First-principles data

1. methylated amorphous SiO2 (a model of SiOCH), with 2.8 Si-CH3 and 1.4 OH per nm², carrying the product of O-H* + Mo(NMe2)4 → O-Mo(NMe2)3* + HNMe2, H2 adsorbed, cell footprint 1.45 nm²: ωB97M-V//r2SCAN+rVV10 (remark: not checked against measurements; a bond of the adsorbed molecule is much longer than in the gas; one patch of a glass that a learned potential made; the slab may have a lower form) adsorption energy for molecular (undissociated) adsorption, negative if favourable 0.02 eV
2. amorphous HfO₂ with 6.7×10¹⁴ OH/cm², tetraisopropoxohafnium adsorbed on a full inhibitor layer of aniline (bound by aniline + OH* → C6H6N* + H2O; 4.2 per nm²), cell footprint 1.19 nm²: ωB97M-V//r2SCAN+rVV10 (remark: not checked against measurements; crowded by its periodic images; one patch of a glass that a learned potential made) adsorption energy for molecular (undissociated) adsorption, negative if favourable -1.22 eV
3. clean (100)-oriented TiN surface, bis(cyclopentadienyl)nickel adsorbed on a full inhibitor layer of aniline (bound by aniline → C6H6N* + ½ H2; 4.5 per nm²), less one molecule per cell,, cell footprint 1.78 nm²: optB88-vdW//r2SCAN+rVV10 (remark: not checked against measurements) adsorption energy for molecular (undissociated) adsorption, negative if favourable -0.85 eV
4. clean (110) facet of W, Hf(NO3)4 adsorbed on a full inhibitor layer of butanethiol (bound by BuSH → C4H9S* + ½ H2; 6.1 per nm²), cell footprint 1.48 nm²: rev-vdW-DF2//r2SCAN+rVV10 (remark: not checked against measurements; the adsorbed precursor is ionized, so this holds only at about one per cell) adsorption energy for molecular (undissociated) adsorption, negative if favourable -0.83 eV
5. O-MoF₅*-bearing amorphous MoO₃ surface (4.1 OH per nm², representing native MoOx) formed by O-H* + MoF₆ → O-MoF₅* + HF, H2 adsorbed, cell footprint 1.46 nm²: ωB97M-V//r2SCAN+rVV10 (remark: not checked against measurements; one patch of a glass that a learned potential made; the precursor's own reaction is doubtful) adsorption energy for molecular (undissociated) adsorption, negative if favourable -0.09 eV
6. clean (0001) facet of Ru, (tert-butylimido)tris(dimethylamido)tantalum adsorbed on a full inhibitor layer of butanethiol (bound by BuSH → C4H9S* + ½ H2; 5.7 per nm²), less one molecule per cell,, cell footprint 1.57 nm²: r2SCAN+rVV10 (remark: not checked against measurements) adsorption energy for molecular (undissociated) adsorption, negative if favourable -0.78 eV
7. bare cubic TaN(100), distorted, bis(acetylacetonato)dioxomolybdenum adsorbed, 1.54 nm² cell: rev-vdW-DF2//r2SCAN+rVV10 (remark: not checked against measurements; a structure isn't fully relaxed; crowded by its periodic images; its electronic state is in doubt; the adsorbed molecule has a nearly broken bond; the ideal slab's distortion is peculiar to this cell) adsorption energy for molecular (undissociated) adsorption, negative if favourable -7.12 eV
8. AlN(0001), with NH2 on three in four of the top Al atoms and NH3 on the rest, carrying the product of Ru(dmbd)(CO)3 → Ru(dmbd)(CO)2* + CO, H2 adsorbed, cell footprint 1.00 nm²: r2SCAN+rVV10 (remark: not checked against measurements; the polar slab has an unscreened field; the precursor's own reaction is doubtful) adsorption energy for molecular (undissociated) adsorption, negative if favourable -0.08 eV
9. bare Cu(111), (cyclopentadienyl)trimethoxohafnium adsorbed on a full inhibitor layer of aniline (bound by aniline → C6H6N* + ½ H2; 5.4 per nm²), less one molecule per cell,, 1.48 nm² cell: optB88-vdW//r2SCAN+rVV10 (remark: not checked against measurements) adsorption energy for molecular (undissociated) adsorption, negative if favourable -0.73 eV
10. bare NiAl(110), (cyclopentadienyl)tris(dimethylamido)hafnium adsorbed, 0.92 nm² cell: RPBE//r2SCAN+rVV10 (remark: not checked against measurements; crowded by its periodic images) adsorption energy for molecular (undissociated) adsorption, negative if favourable 1.38 eV
11. hydroxylated ZrO₂(1̄11) in the monoclinic phase, with 4.5 bridging OH/nm², tetrakis(dimethylamido)zirconium adsorbed on a full inhibitor layer of acetylacetone (enol) (bound by Hacac + OH* → C5H7O2* + H2O; 3.0 per nm²), less one molecule per cell,, cell footprint 1.33 nm²: HSE06-D3(BJ)//r2SCAN+rVV10 (remark: not checked against measurements; the reference layer relaxed to a lower form) adsorption energy for molecular (undissociated) adsorption, negative if favourable -1.19 eV
12. amorphous Si3N4 with 4.3 NH2 and 4.3 NH per nm², carrying the product of N-H* + MoCp2H2 → N-MoH2(C5H5)* + CpH, H2 adsorbed, 1.16 nm² cell: ωB97M-V//r2SCAN+rVV10 (remark: not checked against measurements; includes a rearrangement of the surface; one patch of a glass that a learned potential made; the slab has a lower form) adsorption energy for molecular (undissociated) adsorption, negative if favourable -0.14 eV
13. OH-terminated wurtzite ZnO(0001) with a bridging hydroxyl density of 5.6 nm⁻², bis(ethylcyclopentadienyl)ruthenium adsorbed, cell footprint 1.08 nm²: ωB97M-V//r2SCAN+rVV10 (remark: not checked against measurements; the polar slab has an unscreened field) adsorption energy for molecular (undissociated) adsorption, negative if favourable -1.19 eV
14. non-crystalline RuO₂ skin on Ru(0001) carrying 3.8 OH groups per nm² (native oxide of ruthenium, modelled), bis(ethylcyclopentadienyl)ruthenium adsorbed on a full inhibitor layer of aniline (bound by aniline + OH* → C6H6N* + H2O; 3.8 per nm²), less one molecule per cell,, cell footprint 1.57 nm²: optB88-vdW//r2SCAN+rVV10 (remark: not checked against measurements; its electronic state is in doubt; one patch of a glass that a learned potential made) adsorption energy for molecular (undissociated) adsorption, negative if favourable -1.55 eV